DFT results

Compound  Method  Remark  Atomic charge of Fe by Bader partitioning, total charge 0 [e]  Nearest-neighbour H–S distance in charge state 0 [Å]  Height of the H atom above the outermost atomic plane (q = 0) [Å]  Atomic charge of H by Bader partitioning, total charge 0 [e]  net magnetic moment from spin at q = -1 [Bohr magnetons]  Nearest-neighbour Fe–S distance in charge state -1 [Å]
Fe on Mo's site beside an adatom of H in free-standing monolayer 2H-MoS2  HSE06  such sites, shapes and spins missed their lab check  0.89  1.35  1.12  0.01  2  2.22